Simulation summary

Task: estimate the r²SCAN result for cubic PdFeTi$_2$(110) (Fm$\bar{3}$m).
Answer: workfunction 4.17 eV

Task: estimate the r²SCAN result for cubic In$_2$Pd$_6$B(111) (Fm$\bar{3}$m).
Answer: workfunction 4.83 eV

Task: estimate the r²SCAN result for the (001) surface of CsZr14Ga4Si8Bi2 (Immm).
Answer: workfunction 1.85 eV

Q: What does r2SCAN+U+rVV10 give for the (201) surface of Cu5O4Cl (P21/m)?
A: The workfunction is 6.10 eV.

Q: What does r²SCAN give for monoclinic Os$_5$Ta$_4$Li(31$\bar{2}$) (C2/m)?
A: The workfunction is 4.81 eV.

Q: What does r²SCAN give for the (001) surface of ThCoGa (C2/m) (no spin)?
A: The workfunction is 2.73 eV.

Q: What does r²SCAN give for tetragonal Ga$_2$Rh$_2$Ca(001) (I4/mmm)?
A: The workfunction is 2.61 eV.

Task: estimate the r2SCAN+rVV10 result for hexagonal MoNaAs$_2$(0001) (P$\bar{6}$m2).
Answer: workfunction 2.14 eV